First-principles data

Ba2SrCa in #99 was studied in optB88-vdW, where its volume equals 54.9 Å³/atom.